CF3COOH adsorbed on bare NiSi(010), in the setting Pnma, whose b is the shortest axis, coverage 0.89 per nm², reacted: split into OH (on Si) and C2OF3 (on Ni and Si), 1 C-O bond opened by vdW-DF2 (remark: not checked against measurements; the thin slab distorts; the surface is metastable, as it has a lower form; other products may be lower) → reactive adsorption energy relative to the gas-phase molecule (negative = exothermic) -2.67 eV
surface monovacancy on fcc Ir(331), larger periodic cell containing 180 sites, ideal bulk-truncated surface by DFT-PBEsol (remark: not checked against measurements) → E_f (relative to bulk) 0.84 eV
low-density a-InGaZnO₄ (ρ = 5.53 g/cm³), In atom (neighbours O at 2.04, 2.06, 2.07 and 2.12 Å; nearest metal Zn at 3.31 Å; 2.55 Å from the defect) at an O vacancy (charge +2; the missing O was bonded to 3 In and 1 Ga; nearest metals Ga at 2.1 Å, In at 2.4 Å, In at 2.4 Å, In at 2.6 Å and In at 3.1 Å) by HSE06 on r2SCAN geometries (remark: such values missed their lab check, which had only other elements; a learned potential made the glass; the sign means little, as η is near 1) → indium-115 quadrupolar coupling C_Q -214 MHz, EFG asymmetry parameter η 0.95
gaseous Pt(MeCp)Me⁻, doublet, rearranged, anion of: methyl(methylcyclopentadienyl)platinum by ωB97X-D3(BJ) → shortest platinum–carbon distance 2.068 Å
unsupported (111) nanosheet comprising 5 cationic layers of orthorhombic Pca21-ZrO₂, P ∥ c, 4 × (O → NH) per face, 46 Å² cell by r2SCAN+rVV10 (remark: not checked against measurements; sensitive to the arrangement of H; the k-mesh can miss a band edge) → E_vac − E_CBM(bulk) at the positive polar face 0.46 eV, electron affinity of the P− face measured from the bulk EC 1.74 eV
gaseous 4-MeC6H4NH2, name: 4-methylaniline by r2SCAN-D4//ωB97X-D3(BJ) → adiabatic ionization energy 7.15 eV
gaseous RhBr(CO)2, name: bromodicarbonylrhodium by PBE0-D3(BJ)//ωB97X-D3(BJ) (remark: not checked against measurements) → VIE 9.34 eV, adiabatic ionization energy 9.11 eV, electron affinity at the fixed neutral geometry 1.82 eV, EA_adiab 2.32 eV, vertical electron detachment energy of the anion 2.83 eV
phosphosilicate glass with one P to eight Si (modelled as Si32P4O74), reaction P-O + H2O → P-OH + H-O of one molecule with one P-O bond, at one 1.59 Å bond picked as typical, with the attacked P bonded to 4 O, and the leaving O to 2 P at an angle of 133° to the bond by transition-state theory on r2SCAN+rVV10 (remark: not checked against measurements; the glass is a bond-switching model; may be several orders of magnitude too high; the highest of 2 saddles; the H passes by way of another atom; a higher saddle may lie on the way; no tunnelling or back reaction) → log₁₀ of the elementary-step rate constant in s⁻¹ once the molecule has reached the bond, at 25 °C -21.5, log₁₀ of the pseudo-first-order rate constant per bond in s⁻¹, in equilibrium with gas at 1 bar and 25 °C -21.6
aqueous etch step in which H2O, aided by ethylenediamine (en), breaks the Si-Ge bond of the SiGe model cluster Si(GeH₃)(OH)₂-GeH₃, 3 additional explicit water molecules, 1 M etchant, associative mechanism by PBE0-D3(BJ)/SMD//B3LYP-D4 (remark: this method missed its lab check; in ωB97M-V/SMD it lies below a neighboring minimum, so is no barrier from that side) → ΔG_TS2 (Si-Ge breaking + H transfer, T = 25 °C, relative to the free reactants) 26.1 kJ/mol
dissociation of adsorbed CH₃CN into adsorbed CH₂CN and H on the N/Ti-terminated TiN(100) surface by harmonic transition-state theory on r2SCAN+rVV10//rev-vdW-DF2 (remark: the same calculation in rev-vdW-DF2 missed its lab check on barriers) → log10(k1/s⁻¹), forward step, T = 200 °C 2.7, log10(k1/s⁻¹), forward step, T = 300 °C 4.3, log10(k1/s⁻¹), forward step, T = 400 °C 5.4, log10 of the site-normalized backward rate constant in s⁻¹ at unit coverages, 300 °C 2.2, log10 of the fraction of gas-phase collisions with the surface that lead to reaction at 300 °C -4.8
otherwise H-covered (112̄0) surface of 4H-SiC, reaction Cl* → Cl(g) (desorption of a radical) at a surface Si atom, neighbouring C atom carrying H, lateral cell area 1.07 nm² by r2SCAN+rVV10 (remark: not checked against measurements) → energy cost of desorption 4.85 eV
gas-phase reaction of IrCl(CO)₃ with H₂ giving the oxidative-addition product IrH₂Cl(CO)₃ by ωB97X-D3(BJ) → reaction entropy ΔSr (298 K, 1 bar) -116.8 J/(mol K), zero-point energy correction to the reaction enthalpy 18.5 kJ/mol
bond scission in SiBrI₂* yielding SiBrI* + I* on hexagonal MoSi₂(101̄1) terminated by Si atoms by harmonic transition-state theory on rev-vdW-DF2 (remark: this method missed its lab check on barriers; the surface itself rearranges) → log10(k1/s⁻¹), forward step, T = 200 °C 11.9, log10(k1/s⁻¹), forward step, T = 300 °C 12.0, log10(k1/s⁻¹), forward step, T = 400 °C 12.1, log10 of the site-normalized backward rate constant in s⁻¹ at unit coverages, 300 °C 3.8
Re₂Al (I4/mmm, no. 139), Reᵢ, in an interstitial hole (non-split), lowest formation energy among the sites found by RPBE + dilute-defect thermodynamics (remark: not checked against measurements) → effective formation energy at 300 °C in the stoichiometric crystal 7.65 eV, effective formation energy at 300 °C with 0.2 at.% excess Al 8.09 eV, effective formation energy at 300 °C with 0.2 at.% excess Re 7.21 eV
C-type (bixbyite) In₂O₃(111) without adsorbates, C atom (in C5H7O2; bonded to O and 2 C; one of 2 alike) of reacted acetylacetone (enol) (split into C5H7O2 (on In) and H (on O)), coverage 0.56 × 10¹⁴ cm⁻² by r2SCAN ΔSCF on r2SCAN+rVV10 geometries (remark: not checked against measurements; other products may be lower) → initial-state part of the C 1s shift (relative to C bonded to O and 2 C in gaseous Hacac, 1.31, 1.38 and 1.49 Å from its heavy neighbours) 0.84 eV
gaseous SbF4⁺, singlet, cation of: antimony tetrafluoride by ωB97X-D3(BJ) → center–ligand internuclear distance R(Sb–F) 1.812 Å, narrowest F–Sb–F angle 109 degrees, largest angle subtended at Sb by two F atoms 110 degrees
F₂ on AlN(0001) terminated by a 3:1 mix of NH₂ and NH₃ on the top Al atoms, coverage 1.00 per nm², reacted: split into HF (with H from the surface, unbound) and F (on Al), 1 F-F bond opened by rev-vdW-DF2//r2SCAN+rVV10 (remark: not checked against measurements; the slab has an unscreened polarization field) → reactive adsorption energy relative to the gas-phase molecule (negative = exothermic) -5.24 eV
amorphous Al2O3 with 7.2 OH per nm², carrying the product of MoCl5 → MoCl4* + Cl* (with one of the surface's O pulled off it and onto the Mo in the product's settled form, so that the unit has no bond to the surface), H2 adsorbed, 1.11 nm² cell by transition-state theory on rev-vdW-DF2//r2SCAN+rVV10 (remark: not checked against measurements; one patch of a glass that a learned potential made; the precursor's own reaction is doubtful; the slab has a lower form) → 150 °C rate constant for desorption as the intact molecule, as log10(k/s⁻¹) 12.3, 250 °C rate constant for desorption as the intact molecule, as log10(k/s⁻¹) 12.2, 350 °C rate constant for desorption as the intact molecule, as log10(k/s⁻¹) 12.2, 450 °C rate constant for desorption as the intact molecule, as log10(k/s⁻¹) 12.1
hydroxylated MgO(111), with 13.1 bridging OH per nm², after replacing 9.8 OH per nm² by Cl, 0.92 nm² cell by r2SCAN+rVV10 (remark: a rebuilt layer, which a real surface needn't reach; from a provisional projection; this coverage is unstable against its neighbours, or a lower structure was missed) → average Mg-O back-bond ICOHP before surface modification (bonds that stay intact, surface Mg that receives 1 added Cl) -1.40 eV, mean ICOHP of remaining magnesium–oxygen back bonds after the modification at surface Mg attached to 1 added Cl -1.46 eV
EtOH adsorbed on hydroxylated rutile SnO2(110), with 4.7 terminal OH and 4.7 bridging OH per nm², coverage 0.78 per nm², intact by r2SCAN+rVV10 → shortest hydrogen bond donated by surface O-H groups, H···O distance 1.64 Å, largest adsorption-induced change in O-H bond length 0.021 Å
amorphous Si3N4 with 4.3 NH2 and 4.3 NH per nm², reaction N-H* + MoCl5 → N-MoCl4* + HCl at a full inhibitor layer of CF3COOH (bound by CF3COOH + NH2* → C2O2F3* + NH3; 3.4 per nm²), less one molecule per cell,, 1.16 nm² cell by r2SCAN+rVV10 (remark: one patch of a glass that a learned potential made; the slab has a lower form) → d(Mo–N) of the reacting pair at the TS 2.02 Å, d(N–H) of the reacting pair at the TS 1.68 Å, d(Mo–Cl) of the reacting pair at the TS 2.72 Å, d(H–Cl) of the reacting pair at the TS 1.36 Å
cubic SrTiO₃, Mg(Sr), dopant-favourable growth limit, (Δμ_Mg, Δμ_Sr) = (-1.32, -2.34) eV with respect to the elements by r2SCAN with HSE06 band edges (remark: not checked against measurements) → formation energy in the +2 charge state with the Fermi level at the valence band maximum 0.12 eV, formation energy in the 0 charge state with the Fermi level at the valence band maximum 1.49 eV, formation energy with the Fermi level at midgap 1.49 eV
amorphous In-Ga-Zn oxide (In:Ga:Zn = 1:3:2), Ga atom (bonded to 5 O at 1.85 to 2.07 Å), defect-free, quenched sample 7 by DFT-r2SCAN (remark: such values missed their lab check; a learned potential made the glass) → ⁷¹Ga quadrupole coupling C_Q (eQV_zz/h) 5.5 MHz, EFG asymmetry parameter η 0.85
(100) silicon with a 2×1 dimer reconstruction and every dimer atom singly F-terminated, etch step (*Si)2(*SiF)SiF + HF(g) → (*Si)(*SiF)SiF2 + *SiH (HF breaking the Si-Si back bond; doped with As; As in place of a subsurface Si, two bonds from the site), simulation cell of 1.18 nm² by RPBE//r2SCAN+rVV10 (remark: not checked against measurements; a state is metallic, and so sensitive to the k-mesh; for very heavy doping, and the dopant's effect is uncertain by about 0.1 eV) → ΔE (separated reactants → product) -0.21 eV
gas-phase reaction GeCpCl3 → GeCpCl2 + Cl by r2SCAN-D4//PBE0-D3(BJ) → bond dissociation enthalpy, ΔH_298 370.3 kJ/mol
Mg + Br system (two neutral atoms in free space), most stable electronic state found, E = 0 for the dissociated atoms by scalar-relativistic PBE0 (remark: not checked against measurements) → interaction energy ΔE_int at 1.2 Å 35.89 eV, interaction energy ΔE_int at 1.3 Å 24.35 eV, interaction energy ΔE_int at 1.4 Å 15.91 eV, interaction energy ΔE_int at 1.5 Å 9.793 eV, interaction energy ΔE_int at 1.6 Å 5.439 eV, interaction energy ΔE_int at 1.8 Å 0.336 eV
dissociation step *CNH → *NH + *C on the (111) facet of Mo by r2SCAN+rVV10//rev-vdW-DF2 (remark: the same calculation in rev-vdW-DF2 missed its lab check) → barrier height from the adsorbed reactant to the transition state 0.62 eV
HfO2 (P42/nmc), Br on O's site by DD-RSH-CAM (remark: this charge state isn't settled) → nearest-neighbour distance dNN of Br (neighbour: Hf), charge -2 2.51 Å, magnitude of the Br displacement from its lattice site for defect charge -2 0.45 Å
CoAl (Pm3̄m, no. 221), unsupported 1.2-nm-thick nanosheet with (110) faces, made, 6 atomic planes, ordered array of 8.9 F adatoms per nm² on the upper surface, at 300 K, current flow in the [001] direction by r2SCAN on rescaled PBEsol geometries (remark: not checked against measurements) → ballistic conductance divided by width (Gb/W) 8.94 G₀/nm, ballistic conductance per unit cross-sectional area 0.579 ×10¹⁵ S/m², (G_bal/A)/(G_bal/A)_bulk 1.39, conductivity ratio σ/σ_bulk assuming equal, constant relaxation times 1.01, ballistic conductance relative to the clean film along the same crystal direction 0.845
fluorinated wurtzite ZnO(10-10), with 11.9 F per nm², reaction Zn* + en(g) → Zn(en)* (en = ethylenediamine) at a top Zn atom (originally bonded to 4 F and 1 O), 1.34 nm² cell by r2SCAN+rVV10 (remark: not checked against measurements; the surface is metastable, as it has a lower form) → reaction energy of the ligand's uptake -2.26 eV
clean W(110), N atom (bonded to 3 Si, and to W of the surface) of intact adsorbed trisilylamine, coverage 0.88 × 10¹⁴ cm⁻² by r2SCAN+rVV10 (remark: partly dissociated, with a bond stretched by over 18%; at best metastable, as a reacted form is lower) → interatomic distance between bonded N and Si atoms 1.83 Å, N(adsorbate)-W(surface) bond distance 2.26 Å, height z (z = 0 at the top heavy atom of the adsorbate-free surface) 2.2 Å
amorphous SiO₂ surface bearing 4.1 OH groups per nm², reaction [C4H7O2]* + Ru(tmm)(CO)3 → [C4H7O2]Ru(tmm)(CO)2* + CO (Ru(tmm)(CO)3 = tricarbonyl(trimethylenemethane)ruthenium) at a full inhibitor layer of butanoic acid (bound by nPrCOOH + OH* → C4H7O2* + H2O; 3.4 per nm²), less one molecule per cell,, in-plane cell area 1.45 nm², pressure of the gas 10 Pa by transition-state theory on r2SCAN+rVV10 (remark: not checked against measurements; an unconfirmed saddle; one patch of a glass that a learned potential made; the slab has a lower form; with estimated vibrations) → log10(A / s⁻¹) for the reaction from the adsorbed state at 250 °C 12.1, log k (base 10, k in s⁻¹) for the surface reaction from the adsorbed state at 250 °C -4.3